Calculated properties

formula  symmetry  case  theory  result  observed
CaRu₂HfO₆  R32  on the lattice of CaAl2HfO6  DFT-PBE  average nearest-neighbor distance 1.953 Å; mean bond length between the Ru site and its 6 nearest neighbours 1.942 Å  -
MnFeCoNi  Pmm2  +1.6% biaxial strain in the (001) plane, other dimensions held  DFT-PBEsol  average nearest-neighbor distance 2.396 Å; minimum first-shell coordination distance d_min of Co 2.407 Å; longest Co–neighbour distance in the first coordination sphere 2.490 Å  -
RhCo₃Ni₄Al₈  P4/mmm  +2.25% shear strain between [110] and [001]  DFT (LDA)  average nearest-neighbor distance 2.421 Å; minimum first-shell coordination distance d_min of Rh 2.513 Å; longest Rh–neighbour distance in the first coordination sphere 2.983 Å  -
Zn₂SSe  P-4m2  +2.4% biaxial strain in the (110) plane, other dimensions held  DFT-PBE  average nearest-neighbor distance 2.437 Å; minimum first-shell coordination distance d_min of Zn 2.416 Å; longest Zn–neighbour distance in the first coordination sphere 2.498 Å  -
chalcopyrite copper gallium telluride  -  +1.6% biaxial strain in the (001) plane, other dimensions held  DFT-PBE  average nearest-neighbor distance 2.644 Å; minimum first-shell coordination distance d_min of Ga 2.712 Å; longest Ga–neighbour distance in the first coordination sphere 2.712 Å  -
MnO (manganese(II) oxide)  P4₂/mmc  on the lattice of CuO  DFT-PBE  average nearest-neighbor distance 1.959 Å; mean bond length between the Mn site and its 4 nearest neighbours 1.959 Å  -
spinel magnesium indium oxide  -  -  DFT-PBEsol  average nearest-neighbor distance 2.076 Å; unit-cell parameter a 8.947 Å; mean bond length between the In site and its 6 nearest neighbours 2.183 Å  a = 8.81 Å (spinel)
21R-silicon carbide  R3m  +4.5% uniaxial strain along [1-100], other dimensions held  DFT-PBEsol  average nearest-neighbor distance 1.901 Å; minimum first-shell coordination distance d_min of Si 1.899 Å; longest Si–neighbour distance in the first coordination sphere 1.945 Å  -
Nb₈C₃N₅  Pmmm  +1.5% biaxial strain in the (001) plane, other dimensions held  DFT-PBE  average nearest-neighbor distance 2.217 Å; minimum first-shell coordination distance d_min of Nb 2.167 Å; longest Nb–neighbour distance in the first coordination sphere 2.303 Å  -
PbSnSTe  R3m  +2.4% biaxial strain in the (0001) plane, other dimensions held  DFT-PBEsol  average nearest-neighbor distance 3.026 Å; minimum first-shell coordination distance d_min of Pb 3.001 Å; longest Pb–neighbour distance in the first coordination sphere 3.259 Å  -
ThCr2Si2-type PrCo₂Si₂  -  +1.6% biaxial strain in the (001) plane, other dimensions held  DFT-PBE  average nearest-neighbor distance 2.471 Å; minimum first-shell coordination distance d_min of Si 2.307 Å; longest Si–neighbour distance in the first coordination sphere 2.307 Å  -
SrLu2SnO6  R32  on the lattice of SrSc2SnO6  DFT-PBE  average nearest-neighbor distance 2.054 Å; mean bond length between the Lu site and its 6 nearest neighbours 2.150 Å  -
TiCrC  R3m  on the lattice of TiMoC  DFT-PBE  average nearest-neighbor distance 2.054 Å; mean bond length between the Cr site and its 3 nearest neighbours 2.003 Å  -
CrF₂ (chromium(II) fluoride)  P2₁/c  +2.4% biaxial strain in the (100) plane, other dimensions held  PBE+D3(BJ)  average nearest-neighbor distance 1.996 Å; minimum first-shell coordination distance d_min of F 1.996 Å; longest F–neighbour distance in the first coordination sphere 2.001 Å  -
FePtNi₆  P4/mmm  +2.4% shear strain between [110] and [001]  DFT-PBEsol  average nearest-neighbor distance 2.451 Å; minimum first-shell coordination distance d_min of Ni 2.431 Å; longest Ni–neighbour distance in the first coordination sphere 2.586 Å  -
NiNbO₄  P2/c  on the lattice of FeNbO4  DFT-r2SCAN  average nearest-neighbor distance 1.946 Å; mean bond length between the Ni site and its 6 nearest neighbours 1.992 Å  -
AlW₃Mo₄  P2  +1.2% shear strain between [010] and [100]  DFT-r2SCAN  average nearest-neighbor distance 2.698 Å; minimum first-shell coordination distance d_min of W 2.687 Å; longest W–neighbour distance in the first coordination sphere 2.760 Å  -
ZrWGe₄  P2  +1.5% biaxial strain in the (001) plane, other dimensions held  DFT-PBE  average nearest-neighbor distance 2.702 Å; minimum first-shell coordination distance d_min of W 2.687 Å; longest W–neighbour distance in the first coordination sphere 2.973 Å  -
NbMo  Cmm2  -1.5% biaxial strain in the (001) plane, other dimensions held  DFT-r2SCAN  average nearest-neighbor distance 2.729 Å; minimum first-shell coordination distance d_min of Mo 2.675 Å; longest Mo–neighbour distance in the first coordination sphere 3.199 Å  -
TaW₃S₆Te₂  P3m1  +1.5% uniaxial strain along [1-100], other dimensions held  PBE+D3(BJ)  average nearest-neighbor distance 2.483 Å; minimum first-shell coordination distance d_min of S 2.408 Å; longest S–neighbour distance in the first coordination sphere 2.440 Å  -
GdGa₃O₆  Cm  on the lattice of InGa3O6  DFT-PBEsol  average nearest-neighbor distance 1.879 Å; mean bond length between the Gd site and its 6 nearest neighbours 2.234 Å  -
CoNiSi₂  Pmn2₁  +2.25% shear strain between [001] and [010]  DFT (LDA)  average nearest-neighbor distance 2.236 Å; minimum first-shell coordination distance d_min of Co 2.231 Å; longest Co–neighbour distance in the first coordination sphere 2.698 Å  -
hexagonal nickel(II) telluride  -  +1% biaxial strain in the (0001) plane, other dimensions held  DFT-PBEsol  average nearest-neighbor distance 2.620 Å; minimum first-shell coordination distance d_min of Ni 2.587 Å; longest Ni–neighbour distance in the first coordination sphere 2.653 Å  -
Ti6GaAs  P-6m2  +2% biaxial strain in the (0001) plane, other dimensions held  DFT-PBEsol  average nearest-neighbor distance 2.798 Å; minimum first-shell coordination distance d_min of Ga 2.804 Å; longest Ga–neighbour distance in the first coordination sphere 2.860 Å  -